Calculated properties

When the (110) surface of CuSnSb [F-43m] (t_film = 6.9 Å) is calculated with TASK (remark: doubtful: so small a gap may close between the k-points), the calculated energy band gap is 0.02 eV.
We ran HSEsol+SOC on TiRe2S3Se3 [Cm] and found that its calculated energy band gap is 0.53 eV.
We ran vdW-DF-C09 on Sr2CuSO2 [Immm] and found that its calculated energy band gap is 0.00 eV.
We ran PBEsol on a slab model of the (100) surface of MgHf2Ni2 (film thickness ~7 Å, plane indexed on the ordered lattice, Ti replacing the outermost Hf atoms) and found that its calculated energy band gap is 0.00 eV.
When the (001) surface of Ba2AgO4 [I4/mmm] (12.9 Å film) is calculated with HSE12s, the calculated energy band gap is 0.00 eV.
We ran MS2 on InGa4AlN6 [P3] and found that its calculated energy band gap is 1.89 eV.
We ran HSE06 on BaLaF5 [P4/mmm] and found that its calculated energy band gap is 8.18 eV.
We ran r2SCAN on MoW2Pt6Cu3 [Cmmm] and found that its calculated energy band gap is 0.00 eV.
When CsCaHCl2 [P4/mmm] is calculated with HSE06, the calculated energy band gap is 4.73 eV.
When the (100) surface of BZrN2Cl [I-4m2] (t_film = 5.9 Å) is calculated with HSE06@PBE, the calculated energy band gap is 3.37 eV.
When Pb3SSe2 [P2_1/m] is calculated with HSEsol, the calculated energy band gap is 0.73 eV.
We ran evGW0@PBEsol on Na9Ag3Sb4O16 [P2] and found that its calculated energy band gap is 2.46 eV.
We ran HSE06 on the (100) surface of HfNbPd [P4/nmm] (8.5 Å film) and found that its calculated energy band gap is 0.00 eV.
We ran r2SCAN on the (100) surface of TiMo6 [Fmmm] (t_film = 6.3 Å) and found that its calculated energy band gap is 0.00 eV.
When the (110) surface of Ti2NbC2N [I4mm] (t_film = 13.0 Å) is calculated with HSE06, the calculated energy band gap is 0.00 eV.
We ran PBEsol+DMFT on Co5Si3 [Cmmm] and found that its calculated energy band gap is 0.00 eV.
We ran HSEsol on the (001) surface of KSmF4 [Pnma] (t_film = 15.3 Å) and found that its calculated energy band gap is 5.38 eV.
We ran HSE12s on the (11-20) surface of IrRh2Ni2Al5 [R3m] (6.2 Å film) and found that its calculated energy band gap is 0.00 eV.
When Co2NiPt7Pd2 [I4mm] is calculated with HSE06, the calculated energy band gap is 0.00 eV.
We ran TM on YPdAs2 [P4/nmm] and found that its calculated energy band gap is 0.00 eV.
When Cd2HgS2Te [I-4m2] is calculated with HSE06, the calculated energy band gap is 0.97 eV.
When Na2LaSbTe2S2 [P2/m] is calculated with PBEsol+SOC, the calculated energy band gap is 1.06 eV.
When Y2HfP3 [I4/mmm] is calculated with HSE06, the calculated energy band gap is 0.00 eV.
When In3GaAl2N4P2 [C2] is calculated with HSE06, the calculated energy band gap is 0.00 eV.